{"formula": "ordered Ga0.2Al0.8P0.2Sb0.8", "sg": "Imm2, orthorhombic", "xc": "PET-MAD-S 1.6 (machine-learned potential)", "remark": "without LO-TO splitting", "top optical phonon [cm⁻¹]": 405}
{"formula": "Sr2CuZn2Sb3", "sg": "P63/mmc, hexagonal", "case": "neutral Zn interstitial, 48-atom host supercell, chemical potentials taken from the elemental phases", "xc": "HSE06", "remark": "doubtful: it includes the strain energy of another functional's geometry", "defect formation energy [eV]": 1.4}
{"formula": "Cs2Rh2NiS4", "sg": "Fmmm, orthorhombic", "case": "(110) surface, 7.6 Å thick film", "xc": "HSE03", "theoretical band gap [eV]": 0.0}
{"formula": "LiYB4H16", "sg": "P-42m, tetragonal", "case": "neutral H vacancy (site 2 of 3), 44-atom simulation cell", "xc": "rev-vdW-DF2", "theoretical widest gap near the Fermi level [eV]": 2.567, "theoretical gap between filled and empty levels [eV]": 1.052}
{"formula": "CaAuSb", "sg": "P63mc, hexagonal", "case": "(10-10) surface, 16.1 Å thick film", "xc": "PBEsol", "ionization potential [eV]": 4.0}
{"formula": "Sb2AsS2", "sg": "C2/m, monoclinic", "case": "Na-for-Sb substitution (5-fold site), 1 out of 12", "xc": "BEEF-vdW", "substitution energy [eV]": -0.6}
{"formula": "Mo3Te2Se4", "sg": "Cm", "xc": "rev-vdW-DF2", "volume [Å³ per atom]": 22}
{"formula": "Zn3STe2", "sg": "Imm2, orthorhombic", "case": "(100) surface, 12.4 Å thick film", "xc": "WC", "theoretical band gap [eV]": 2.0}
{"formula": "Pb6STe5", "sg": "P-3m1, trigonal", "case": "Bi-for-Pb substitution (site 2 of 3), 1 out of 24", "xc": "AM05", "remark": "doubtful: it includes the strain energy of another functional's geometry", "substitution energy [eV]": 0.8}
{"formula": "HfTa5Mn6", "sg": "Cmmm", "case": "(010) surface, 19.4 Å film", "xc": "optPBE-vdW", "work function [eV]": 4.9}
{"formula": "WAlO4", "sg": "P21/c", "case": "(001) surface, 10.0 Å film", "xc": "HSE06", "remark": "doubtful", "theoretical smallest direct gap [eV]": 0.358}
{"formula": "Rb2ZrCl4Br2", "sg": "I4/m", "xc": "PBEsol", "lowest optical phonon at the zone centre (negative if imaginary) [cm⁻¹]": 32.23, "mean electronic relative permittivity": 3.210, "long-wavelength refractive index (mean over directions)": 1.792, "birefringence (extraordinary less ordinary index)": 0.054}
{"formula": "AgPbSeF", "sg": "P4/nmm, tetragonal", "xc": "optB88-vdW", "remark": "doubtful: it includes the strain energy of another functional's geometry", "energy of formation [eV per atom]": -1.1}
{"formula": "Y2Cu2O5", "sg": "C2/m, monoclinic", "case": "(100) surface, 5.7 Å thick film", "xc": "r2SCAN", "surface energy [J/m²]": 0.9}
{"formula": "Sr3Ca3As4P2", "sg": "P-62m, hexagonal", "case": "neutral Ca antisite on the Sr site, 36-atom simulation cell", "xc": "r2SCAN", "mean outward shift of the defect site's first shell of neighbours [Å]": -0.062, "largest shift of a host atom [Å]": 0.064}
{"formula": "Hf2CuGe2", "sg": "C2/m, monoclinic", "case": "(001) surface, 8.6 Å thick film", "xc": "LDA", "work function [eV]": 4.1}
{"formula": "KMoPO5Cl", "sg": "P4/nmm", "case": "Si substituting for P, 1 in 4", "xc": "r2SCAN+D3(BJ)-ATM", "net spin moment of the cell [μB]": 3}
{"formula": "ordered Sr0.5Ca0.5LaIn2", "sg": "R-3m, rhombohedral", "case": "Sn-for-In substitution (14-fold site), 1 out of 16", "xc": "PET-MAD-S 1.6 (machine-learned potential)", "substitution energy [eV]": -0.3}
{"formula": "NaCl-type strontium monoxide", "experiment": "band gap = 5.77 eV", "xc": "HSE06", "theoretical widest gap near the Fermi level [eV]": 4.768, "theoretical gap between filled and empty levels [eV]": 4.768}
{"formula": "Ti3Sn", "sg": "Pm-3m, cubic", "case": "Sc-for-Ti substitution, with 8.33% scandium", "xc": "r2SCAN+D3(BJ)-ATM", "density of states within about 0.4 eV of the Fermi level [states/eV per atom]": 1.317}
{"formula": "Cu3NbSe3Te", "sg": "R3m, rhombohedral", "case": "neutral Se antisite on the Te site, 32-atom host supercell, chemical potentials taken from the elemental phases", "xc": "PBEsol", "defect formation energy [eV]": -0.4}
{"formula": "Zr2TiRh3", "sg": "Immm, orthorhombic", "case": "neutral Zr interstitial, 36-atom host supercell, chemical potentials taken from the elemental phases", "xc": "r2SCAN", "defect formation energy [eV]": 4.5}
{"formula": "Ti3TaMo8", "sg": "Immm, orthorhombic", "xc": "r2SCAN", "density of states within about 0.4 eV of the Fermi level [states/eV per atom]": 0.736}
{"formula": "AgZn2AlO4", "sg": "I-42m, tetragonal", "case": "F-for-O substitution, 1 out of 20", "xc": "SCAN+rVV10", "theoretical widest gap near the Fermi level [eV]": 0.585, "theoretical gap between filled and empty levels [eV]": 0.000}